Computed values

| crystal | space group | case | functional | remark | result |
|---|---|---|---|---|---|
| Al₂La | Fd3̄m | La_Al | PBEsol + dilute-defect thermodynamics | not checked against measurements | low-T effective defect formation energy, E_f^eff, for the on-stoichiometry crystal 2.07 eV |
| NiP₂Ta | Pnma | relaxed using the r2SCAN functional, b the shortest axis and c the longest | r²SCAN + Boltzmann transport with a constant mean free path | this method missed its lab check | effective carrier density derived from the magnitude of the averaged Hall coefficient at 295 K 1.02 ×10²² cm⁻³; Hall mobility per nm of mean free path at 295 K 2.38 cm2/V·s |
| bare Co(0001) | - | Cl atom (in Cl2Si; bonded to Si, and to Co of the surface) of reacted SiHCl3 (split into Cl2Si (on Co), H (on Co) and Cl (on Co)), coverage 1.19 per nm² | PBEsol ΔSCF on r²SCAN+rVV10 geometries | its lab check passed, but had no case like this; other products may be lower | binding energy Eb of the chlorine 2p3/2 level with respect to the Fermi energy after calibration to one experimental line 198.80 eV |
| OH-terminated SiO₂(101) (α-cristobalite, single silanols, 4.9 OH nm⁻²) | - | etch step (*O)3GeF + H2O(g) → (*O)2GeF(OH) + *OH (H2O breaking the Ge-O back bond; Ge in place of the reacting Si atom), periodic slab with a lateral area of 1.63 nm² | HSE06-D3(BJ)//r²SCAN+rVV10 with a ωB97M-V cluster correction | r2SCAN+rVV10 missed its lab check on barriers; a higher saddle may lie on the way | barrier height ΔE‡ above the adsorbed pre-reaction complex 1.48 eV; ΔE‡ measured from the separated reactants 0.81 eV; backward barrier 0.82 eV |
| silyl-transfer reaction MoCl₄ + SiHCl₃ → Mo(SiCl₃)Cl₃ + HCl in the gas phase | - | - | transition-state theory with Eckart tunneling on ωB97M-V//ωB97X-D3(BJ) (ωB97X-V for some structures) | not checked against measurements | log₁₀ of the rate coefficient in cm³ molecule⁻¹ s⁻¹ at 100 °C in the high-pressure limit -36.8; log₁₀ of the rate coefficient in cm³ molecule⁻¹ s⁻¹ at 200 °C in the high-pressure limit -32.1; log₁₀ of the rate coefficient in cm³ molecule⁻¹ s⁻¹ at 300 °C in the high-pressure limit -29.0; log₁₀ of the rate coefficient in cm³ molecule⁻¹ s⁻¹ at 400 °C in the high-pressure limit -26.7 |
| freestanding polar orthorhombic (Pmn2_1) HfO₂ (110) slab with 5 cation layers | - | indexing cell 3.4 Å × 5.1 Å × 3.8 Å, H₂O uptake of 4 per 47 Å² per side | r²SCAN+rVV10 | the same calculation in HSE06 missed its lab check; sensitive to the arrangement of H; the k-mesh can miss a band edge | E_vac − E_VBM(bulk) averaged over both surfaces 5.84 eV |
| wurtzite cadmium selenide | P6₃mc | As_Se | DD-RSH-CAM | this method missed its lab check on levels | zero-phonon line (ZPL) for electron capture at q = 0 1.21 eV |
| single gas-phase pair of neutral F and I atoms | - | lowest electronic state found, classical scattering, repulsive part of the potential, I projectile on a stationary F target, lab-frame energy | scalar-relativistic r²SCAN | not checked against measurements | Sn(E = 768 eV) 564 eV Å²; Sn(E = 2304 eV) 1050 eV Å²; Sn(E = 7680 eV) 1700 eV Å²; Sn(E = 23039 eV) 2370 eV Å² |
| Al(CH₃)₃/θ-CuAl₂(001) (Al termination, Cu precoverage 21.9 nm⁻²) | - | simulation cell of 1.46 nm² in the surface plane | rev-vdW-DF2 | the surface itself rearranges; the layer rearranges into a lower form than its reference; an adsorbed state may be short-lived; the layer has a lower arrangement that the search missed; the layer is metastable | shortest Al–Cu bond length between adsorbate and surface 2.44 angstrom; shortest C–Cu bond length between adsorbate and surface 2.14 angstrom; d_max(Al-C) within the adsorbate 2.11 angstrom |
| a-InGaZnO₄ | - | O atom (bonded to 3 In and 1 Ga; 3.23 Å from the defect) at an O vacancy holding one H (charge -1; as H on metal; the missing O was bonded to 1 In, 1 Ga and 1 Zn; nearest metals In at 1.9 Å, Ga at 2.1 Å, Zn at 2.1 Å, Ga at 2.8 Å and Ga at 3.2 Å) | r2SCAN meta-GGA | not checked against measurements; a learned potential made the glass; it may ionize in a larger cell; metals trap two of the electrons, and in HSE06 such forms are almost never as stable as charge +1; without the cell's charged background, about 0.2 eV higher per unit of positive charge; with the core hole its sign may differ | O 1s binding energy shift in the initial-state approximation, relative to the O mean in the pristine film 0.58 eV; initial-state O 1s core-level binding energy shift relative to the same atom in the defect-free structure 0.33 eV |
| trisilylamine adsorbed on Ru(0001), with a quarter layer of O in hcp hollows (2×2) | - | molecular adsorbate, areal density 0.99 nm⁻² | r²SCAN+rVV10 | not checked against measurements; at best metastable, as a reacted form is lower in r2SCAN+rVV10 | binding energy to the surface (negative if bound) -1.56 eV |
| gas-phase reaction RuI3 + NH3 → RuI2(NH2) + HI | - | - | PBE0-D3(BJ) | not checked against measurements; the saddle lies below the separated products; the products need a change of spin; the barrier from the reactants' complex may be much higher | Δ‡H (one step, 298 K, from separated reactants) 76.5 kJ/mol; ΔS‡ (298 K, 1 bar), one step, relative to separated reactants -133 J/(mol K) |
| gas-phase reaction [Bi(OH)3]2 → 2 Bi(OH)3 | - | - | a collision-limit estimate on PBE0-D3(BJ) | not checked against measurements | log10 of an upper bound on the high-pressure rate constant in s⁻¹ at 200 °C 10.1; log10 of an upper bound on the high-pressure rate constant in s⁻¹ at 300 °C 11.7; log10 of an upper bound on the high-pressure rate constant in s⁻¹ at 400 °C 12.8 |
| gas-phase dissociation CH2SiH3⁺ (rearranged) → SiH3CH⁺ (rearranged) + H | - | parent molecule: silylmethyl radical | ωB97M-V//ωB97X-D3(BJ) | not checked against measurements | dissociation energy at 0 K 4.13 eV |
| a-In–Ga–Zn–O with cation ratio In:Ga:Zn = 2:2:1 | - | Ga atom (bonded to 4 O at 1.82 to 1.89 Å) (the higher in coupling of 2 such), pristine, quenched model 7 | r²SCAN with semicore states | such values missed their lab check; a learned potential made the glass | quadrupole interaction constant C_Q of the ⁷¹Ga nucleus 17.1 MHz |
| single gas-phase pair of neutral Se and Pb atoms | - | lowest electronic state found, relative to the separated-atom limit | scalar-relativistic PBE0 | not checked against measurements | interatomic potential at 0.35 Å 9560.5 eV; interatomic potential at 0.4 Å 6608.7 eV; interatomic potential at 0.45 Å 4666.7 eV; interatomic potential at 0.5 Å 3324.9 eV; interatomic potential at 0.6 Å 1784.7 eV; interatomic potential at 0.7 Å 1036.7 eV |